Relaxed structures from a DFT study of Si on Al's site at the Al core of the 90° Shockley partial in AlAs (F-43m)

They can include metastable forms and reference structures, such as a clean host or a free molecule. Learned potentials proposed many of the starting structures, and made any amorphous part.

The defect in the dipole's cell (Al287As288Si, charge +3), relaxed in r2SCAN:
576
Lattice="19.6482 -19.728 0.0167 22.0094 19.728 -0.0284 0 0 16.0645" pbc="T T T"
As 10.99 -10.273 0.02
As 17.978 -10.268 0.008
Al 20.3 -9.448 0.007
As 20.34 -6.986 0.011
As 27.23 -7.001 0.007
Al 15.718 -6.155 0.002
Al 22.66 -6.16 0.007
Al 29.539 -6.211 0.028
Al 8.622 -6.142 0.009
As 36.28 -3.792 -0.007
As 8.545 -3.661 0.008
As 22.791 -3.697 0.007
As 29.604 -3.746 0.023
Al 3.825 -2.873 0.003
Al 18.214 -2.872 0.006
Al 25.115 -2.865 -0.003
As 3.516 -0.413 0.011
As 18.55 -0.423 -0.006
As 35.478 2.833 0.006
As 7.643 2.928 -0.006
As 21.194 2.876 0.001
As 14.402 3.042 0.016
Al 23.529 3.715 -0.002
Al 16.714 3.769 0.023
As 30.652 6.113 0.038
As 16.756 6.205 0.02
As 23.638 6.174 0.003
Al 12.177 7.018 0
Al 19.061 7.009 0.01
Al 25.969 6.988 0.006
Al 32.989 6.963 0.002
As 12.161 9.444 0.001
As 19.071 9.458 0.012
As 26.004 9.455 0
Al 14.467 10.233 0.037
Al 21.374 10.286 0
Al 28.331 10.274 0.01
As 21.33 12.747 -0.008
As 28.309 12.749 -0.009
Al 16.725 13.489 0
Al 23.637 13.568 -0.014
Al 7.978 0.5 0.079
Al 30.636 3.63 0.1
As 14.433 12.674 0.08
Al 31.921 -3.017 0.234
Al 14.018 0.671 0.354
As 32.477 -0.609 0.745
Si 11.747 0.681 1.501
As 34.78 -0.615 1.745
As 12.286 -3.611 1.891
As 28.845 -0.473 1.946
Al 24.364 0.428 1.939
Al 39.335 0.436 1.948
As 11.022 2.922 1.946
As 22.019 19.31 1.945
As 16.985 -16.841 2.003
Al 19.295 -16.01 2.005
As 19.177 -13.555 2.009
As 26.065 -13.505 1.992
Al 14.479 -12.763 2.017
Al 21.483 -12.73 2.008
As 14.476 -10.278 2.013
As 21.452 -10.274 2.011
As 28.341 -10.265 2.006
Al 30.655 -9.509 2.021
Al 9.827 -9.417 2.031
Al 16.813 -9.449 2.017
Al 23.757 -9.444 2.011
As 30.644 -7.08 2.023
As 16.855 -6.975 2.024
As 23.788 -6.99 2.014
As 9.843 -6.916 2.018
Al 19.196 -6.161 2.02
Al 26.097 -6.182 2.011
Al 12.197 -6.106 1.964
As 5.037 -3.676 2.019
As 19.327 -3.695 2.026
As 26.194 -3.722 2.007
Al 35.15 -3.046 2.018
Al 21.671 -2.86 2.011
Al 28.5 -2.932 2.021
Al 7.353 -2.807 2.043
Al 14.724 -2.844 2.003
As 22.005 -0.409 1.992
Al 4.641 0.436 2.032
Al 17.56 0.423 2.044
As 4.228 2.876 1.99
As 17.779 2.877 2.026
As 24.693 2.876 1.997
Al 34.199 3.584 2.018
Al 20.089 3.714 2.018
Al 27.062 3.679 2.005
Al 6.469 3.79 1.982
Al 13.288 3.848 2.017
As 27.141 6.149 2.01
As 34.151 6.081 2
As 20.184 6.169 2.017
As 13.304 6.263 2.026
Al 8.709 7.033 1.977
Al 15.624 7.007 2.03
Al 22.496 7.003 2.013
Al 29.487 6.955 2.049
As 15.619 9.444 2.041
As 29.515 9.444 2.018
As 22.526 9.464 2.009
Al 17.918 10.262 2.021
Al 24.843 10.287 2.007
As 17.873 12.713 2.018
As 24.814 12.754 1.997
Al 20.163 13.552 2.001
Al 27.133 13.582 2.001
As 20.044 16.011 1.982
Al 22.33 16.852 1.974
Al 32.936 -6.3 2.13
As 15.273 -0.435 2.103
As 7.028 -0.349 2.139
As 31.767 2.781 2.155
As 32.891 -3.866 2.271
Al 31.076 0.413 2.48
As 11.842 -0.371 3.675
Al 11.174 -2.786 3.915
As 38.125 -0.421 3.9
Al 27.694 0.416 3.902
Al 35.742 0.419 3.878
As 20.441 -16.849 4.013
Al 22.732 -16.012 4.017
As 15.68 -13.562 4.02
As 22.628 -13.561 4.017
Al 18.005 -12.736 4.018
Al 24.917 -12.724 4.017
As 10.993 -10.281 4.031
As 17.98 -10.273 4.021
As 24.884 -10.28 4.019
Al 20.302 -9.452 4.021
Al 27.185 -9.482 4.015
Al 13.318 -9.415 4.018
As 20.341 -6.99 4.024
As 27.185 -7.048 4.021
As 13.343 -6.92 4.004
Al 29.5 -6.333 4.03
Al 22.659 -6.162 4.021
Al 15.703 -6.134 4.034
Al 8.681 -6.03 4.027
As 29.489 -3.916 4.013
As 36.286 -3.77 4.047
As 22.782 -3.702 4.02
As 8.707 -3.498 4.021
Al 3.787 -2.878 4.013
Al 18.195 -2.857 4.037
Al 25.102 -2.879 4.013
As 3.44 -0.424 3.979
As 25.387 -0.422 3.985
Al 1.117 0.427 3.975
Al 20.915 0.425 4.037
As 28.211 2.838 4.036
As 14.354 2.887 3.992
As 21.212 2.875 4.023
As 35.458 2.861 4.004
As 7.562 3.014 3.99
Al 16.658 3.711 4.028
Al 23.544 3.711 4.011
Al 37.798 3.704 3.979
Al 9.853 3.784 3.996
As 9.871 6.222 3.957
As 16.734 6.161 4.033
As 23.652 6.174 4.015
Al 12.161 7.037 4.031
Al 19.041 6.983 4.024
Al 25.982 6.997 4.016
Al 32.991 6.953 4.016
As 19.06 9.436 4.023
As 12.152 9.464 4.027
As 26.024 9.471 4.011
Al 21.362 10.271 4.017
Al 28.355 10.308 4.019
As 21.318 12.731 4.008
As 28.361 12.801 4.002
Al 16.725 13.503 4.034
Al 23.622 13.554 4.002
As 23.498 16.014 3.985
Al 18.882 16.853 3.98
As 15.808 -3.661 4.055
As 18.564 -0.411 4.096
Al 14.144 0.43 4.078
As 30.648 6.106 4.081
Al 14.47 10.218 4.056
As 14.45 12.649 4.096
Al 8.033 0.618 4.231
Al 30.622 3.624 4.151
Al 31.7 -3.041 4.274
As 31.182 -0.623 4.808
Al 10.346 0.636 5.356
As 28.87 -0.619 5.783
As 34.812 -0.479 5.921
Al 39.293 0.423 5.923
As 11.003 2.938 5.948
As 21.996 19.312 5.946
As 16.959 -16.85 6.019
Al 19.275 -16.018 6.021
As 19.165 -13.561 6.029
As 26.065 -13.515 6.032
Al 14.514 -12.722 6.031
Al 21.474 -12.737 6.027
As 21.443 -10.28 6.032
As 28.342 -10.272 6.018
As 14.492 -10.249 6.025
Al 23.748 -9.454 6.028
Al 9.829 -9.418 6.036
Al 16.826 -9.44 6.03
As 16.867 -6.974 6.033
As 23.773 -7.002 6.033
As 9.842 -6.918 6.027
Al 19.204 -6.16 6.034
Al 26.083 -6.213 6.034
Al 12.183 -6.063 6.017
As 26.154 -3.762 6.03
As 5.003 -3.712 6.009
As 19.335 -3.7 6.039
As 12.24 -3.554 6.015
Al 28.464 -3.039 6.011
Al 21.676 -2.865 6.033
Al 35.128 -2.942 6.037
Al 7.307 -2.823 6.007
As 6.728 -0.421 6.03
As 22.013 -0.416 6.046
Al 4.458 0.423 6.021
Al 24.341 0.439 6.015
As 4.213 2.88 6.01
As 17.755 2.868 6.038
As 24.676 2.885 6.028
Al 20.074 3.7 6.028
Al 27.032 3.701 6.023
Al 34.279 3.696 6.049
Al 6.471 3.774 6.014
Al 13.287 3.751 6.002
As 13.301 6.192 6.015
As 20.177 6.159 6.03
As 27.132 6.165 6.03
As 34.2 6.16 6.022
Al 8.715 7.019 5.975
Al 15.607 6.987 6.041
Al 22.492 6.989 6.023
As 22.52 9.45 6.023
As 29.511 9.457 6.032
Al 17.915 10.244 6.032
Al 24.837 10.27 6.019
As 17.877 12.691 6.03
As 24.799 12.733 6.008
Al 20.159 13.552 6.014
Al 27.116 13.555 6.003
As 20.035 16.015 5.993
Al 22.32 16.853 5.988
Al 30.649 -9.489 6.051
As 30.642 -7.056 6.058
Al 32.945 -6.293 6.115
Al 14.663 -2.802 6.074
Al 17.38 0.426 6.093
Al 29.475 6.976 6.064
As 15.613 9.427 6.06
As 32.91 -3.855 6.199
As 14.983 -0.354 6.22
As 31.947 2.835 6.174
Al 32.597 0.456 6.488
As 10.206 -0.409 7.645
Al 10.829 -2.794 7.933
Al 7.924 0.432 7.949
Al 27.935 0.42 7.92
Al 35.966 0.399 7.885
Al 9.876 3.809 7.926
As 20.433 -16.852 8.031
Al 22.724 -16.012 8.027
As 15.681 -13.555 8.041
As 22.634 -13.556 8.036
Al 18.006 -12.73 8.041
Al 24.92 -12.697 8.029
As 10.991 -10.271 8.049
As 17.978 -10.266 8.043
As 24.901 -10.253 8.037
Al 27.212 -9.459 8.031
Al 13.319 -9.421 8.033
Al 20.3 -9.447 8.041
As 20.339 -6.984 8.047
As 27.232 -7.006 8.041
As 13.355 -6.934 8.014
Al 8.606 -6.153 8.034
Al 22.659 -6.159 8.043
Al 15.712 -6.148 8.042
As 36.279 -3.794 8.025
As 8.518 -3.688 8.016
As 15.836 -3.686 8.047
As 22.789 -3.695 8.043
Al 3.796 -2.887 8.019
Al 18.204 -2.869 8.05
Al 25.113 -2.865 8.033
As 3.403 -0.436 8.041
As 25.547 -0.418 7.963
As 38.274 -0.432 7.97
Al 1.071 0.42 8.018
Al 20.874 0.425 8.038
As 35.478 2.832 8.04
As 7.637 2.89 7.981
As 21.191 2.873 8.043
As 28.242 2.859 8.009
As 14.413 3.009 8.03
Al 23.525 3.712 8.035
Al 37.801 3.71 8.014
Al 16.701 3.765 8.044
As 9.86 6.235 7.979
As 16.758 6.202 8.048
As 23.635 6.169 8.037
Al 12.168 7.008 8.015
Al 19.058 7.006 8.04
Al 25.966 6.981 8.039
Al 32.99 6.965 8.033
As 12.159 9.437 8.027
As 25.999 9.446 8.032
As 19.068 9.455 8.043
Al 21.369 10.28 8.03
Al 28.326 10.263 8.04
As 21.32 12.739 8.023
As 28.297 12.732 8.017
Al 16.724 13.488 8.032
Al 23.625 13.556 8.015
As 23.501 16.016 7.998
Al 18.885 16.831 8.007
Al 29.539 -6.212 8.06
As 29.605 -3.747 8.055
As 18.535 -0.422 8.069
Al 30.636 3.63 8.132
As 30.653 6.113 8.07
Al 14.464 10.23 8.066
As 14.432 12.672 8.111
Al 31.922 -3.017 8.266
Al 13.972 0.618 8.307
As 32.479 -0.609 8.777
Al 11.61 0.672 9.324
As 34.781 -0.616 9.78
As 12.23 -3.545 9.915
As 10.993 2.979 9.913
As 16.983 -16.842 10.041
Al 19.292 -16.01 10.043
As 19.176 -13.555 10.046
As 26.075 -13.53 10.026
Al 14.477 -12.759 10.049
Al 21.483 -12.73 10.042
As 14.473 -10.272 10.044
As 21.453 -10.275 10.046
As 28.344 -10.281 10.04
Al 30.655 -9.514 10.047
Al 23.758 -9.446 10.046
As 23.79 -6.992 10.047
As 9.84 -6.922 10.04
Al 26.1 -6.187 10.045
Al 12.179 -6.056 9.996
As 5.006 -3.704 10.04
As 26.196 -3.726 10.039
Al 7.332 -2.892 10.049
Al 21.666 -2.861 10.048
Al 14.682 -2.832 10.04
As 28.847 -0.475 9.977
As 6.93 -0.432 10.01
As 21.999 -0.41 10.038
Al 4.547 0.426 10.014
Al 24.36 0.427 9.977
Al 39.327 0.434 9.999
As 4.235 2.875 10.015
As 24.69 2.875 10.033
Al 27.06 3.677 10.039
Al 6.492 3.76 9.953
Al 13.26 3.841 9.996
As 27.14 6.146 10.043
As 34.15 6.082 10.032
As 20.175 6.162 10.049
As 13.306 6.26 10.041
Al 8.721 7.013 9.994
Al 22.488 6.995 10.045
As 29.514 9.44 10.05
As 22.518 9.456 10.041
Al 24.835 10.275 10.038
As 24.799 12.74 10.027
Al 20.161 13.549 10.034
Al 27.117 13.557 10.025
As 20.041 16.008 10.017
Al 22.326 16.848 10.008
As 22.008 19.306 10.013
Al 9.828 -9.42 10.059
Al 16.81 -9.446 10.052
As 30.644 -7.085 10.054
As 16.851 -6.972 10.061
Al 19.192 -6.16 10.055
As 19.322 -3.695 10.066
Al 35.151 -3.047 10.051
Al 28.502 -2.933 10.053
Al 17.487 0.418 10.109
As 17.756 2.87 10.058
Al 34.199 3.585 10.051
Al 20.069 3.706 10.054
Al 15.62 7.009 10.053
Al 29.486 6.952 10.082
As 15.618 9.445 10.07
Al 17.917 10.261 10.052
As 17.871 12.712 10.051
Al 32.935 -6.303 10.161
As 15.177 -0.422 10.166
As 31.767 2.782 10.187
As 32.891 -3.868 10.303
Al 31.078 0.412 10.511
As 11.47 -0.332 11.756
As 38.121 -0.423 11.946
Al 27.698 0.415 11.933
Al 35.738 0.419 11.915
Al 9.934 3.786 11.936
As 20.456 -16.85 12.048
Al 22.746 -16.013 12.044
Al 24.925 -12.733 12.042
Al 27.192 -9.494 12.048
Al 13.313 -9.407 12.045
As 13.334 -6.907 12.026
Al 8.669 -6.074 12.049
As 29.49 -3.919 12.045
As 22.785 -3.705 12.05
As 8.684 -3.554 12.034
Al 3.797 -2.888 12.044
Al 25.104 -2.881 12.043
Al 11.119 -2.792 11.98
As 3.488 -0.425 12.044
As 25.394 -0.425 12.015
Al 1.14 0.427 12.029
Al 7.61 0.641 12.021
As 14.3 2.889 12.008
As 35.456 2.861 12.038
As 7.624 3.024 12.014
Al 23.536 3.708 12.044
Al 37.797 3.704 12.014
As 9.869 6.216 12.008
As 23.645 6.171 12.048
Al 12.166 7.034 12.043
Al 25.976 6.992 12.048
Al 32.991 6.953 12.048
As 26.017 9.464 12.044
Al 21.36 10.269 12.049
As 21.319 12.73 12.042
As 28.346 12.785 12.032
Al 23.624 13.553 12.034
As 23.504 16.016 12.019
Al 18.883 16.852 12.016
As 15.678 -13.562 12.05
As 22.635 -13.564 12.051
Al 18.003 -12.736 12.051
As 10.991 -10.28 12.063
As 17.98 -10.274 12.053
As 24.889 -10.289 12.051
Al 20.301 -9.454 12.052
As 27.188 -7.058 12.055
As 20.343 -6.993 12.055
Al 29.501 -6.337 12.061
Al 22.66 -6.163 12.052
Al 15.695 -6.126 12.069
As 36.286 -3.771 12.081
As 15.788 -3.651 12.089
Al 18.179 -2.857 12.072
As 18.529 -0.409 12.142
Al 13.948 0.442 12.093
Al 20.894 0.424 12.076
As 28.213 2.837 12.068
As 21.2 2.873 12.056
Al 16.626 3.701 12.051
As 30.648 6.106 12.114
As 16.721 6.154 12.061
Al 19.032 6.978 12.054
As 19.057 9.433 12.055
As 12.151 9.461 12.057
Al 14.47 10.217 12.085
Al 28.347 10.295 12.05
As 14.449 12.648 12.128
Al 16.725 13.502 12.067
Al 30.622 3.624 12.183
Al 31.7 -3.043 12.305
As 31.183 -0.624 12.838
As 28.872 -0.62 13.814
Al 10.974 0.656 13.877
As 16.966 -16.848 14.05
As 14.491 -10.251 14.048
As 5.025 -3.695 14.049
Al 28.465 -3.04 14.042
Al 7.353 -2.885 14.028
As 34.806 -0.48 13.954
Al 24.348 0.439 14.041
Al 39.305 0.426 13.959
As 4.248 2.88 14.038
As 11.006 3.032 14.01
Al 13.328 3.802 14.033
Al 8.728 7.012 14.027
As 24.808 12.743 14.041
Al 20.164 13.556 14.047
Al 27.128 13.561 14.038
As 20.044 16.019 14.026
Al 22.332 16.856 14.025
As 22.017 19.315 13.991
Al 19.283 -16.019 14.053
As 19.167 -13.562 14.06
As 26.079 -13.519 14.061
Al 14.512 -12.724 14.06
Al 21.476 -12.738 14.059
As 21.444 -10.282 14.062
As 28.348 -10.279 14.059
Al 23.749 -9.455 14.056
Al 30.653 -9.491 14.084
Al 9.827 -9.426 14.072
Al 16.826 -9.442 14.06
As 30.642 -7.059 14.091
As 16.868 -6.977 14.058
As 23.774 -7.004 14.062
As 9.836 -6.926 14.063
Al 32.945 -6.294 14.147
Al 19.205 -6.164 14.063
Al 26.084 -6.215 14.063
Al 12.18 -6.088 14.053
As 26.156 -3.764 14.06
As 19.338 -3.704 14.061
As 12.228 -3.579 14.05
Al 21.679 -2.868 14.06
Al 35.126 -2.943 14.07
Al 14.639 -2.802 14.11
As 6.987 -0.412 14.086
As 22.023 -0.42 14.066
Al 4.58 0.435 14.052
Al 17.324 0.438 14.124
As 17.73 2.872 14.066
As 24.677 2.885 14.057
Al 20.062 3.7 14.058
Al 27.032 3.701 14.054
Al 34.277 3.696 14.081
Al 6.497 3.775 14.068
As 13.304 6.227 14.05
As 20.171 6.159 14.062
As 27.131 6.164 14.062
As 34.198 6.16 14.055
Al 15.619 6.999 14.072
Al 22.489 6.991 14.055
Al 29.474 6.974 14.098
As 15.617 9.436 14.092
As 22.522 9.454 14.055
As 29.508 9.456 14.066
Al 17.92 10.248 14.065
Al 24.84 10.275 14.052
As 17.882 12.696 14.063
As 32.909 -3.856 14.233
As 14.855 -0.328 14.248
As 31.945 2.834 14.206
Al 32.593 0.456 14.521
Al 35.963 0.399 15.913
As 13.366 -6.957 16.039
Al 10.895 -2.876 16.021
As 10.318 -0.401 15.986
As 25.551 -0.419 15.991
As 38.27 -0.432 15.995
Al 1.139 0.425 16.038
Al 20.887 0.428 16.049
Al 27.937 0.42 15.95
As 28.243 2.858 16.04
Al 37.802 3.711 16.044
Al 9.889 3.811 16.038
As 9.873 6.232 16.044
As 23.524 16.032 16.033
Al 18.887 16.832 16.038
As 20.45 -16.851 16.057
Al 22.739 -16.014 16.066
As 15.681 -13.555 16.07
As 22.638 -13.558 16.063
Al 18.006 -12.731 16.071
Al 24.92 -12.693 16.06
As 24.901 -10.249 16.064
Al 27.21 -9.452 16.063
Al 13.324 -9.438 16.062
As 15.846 -3.689 16.062
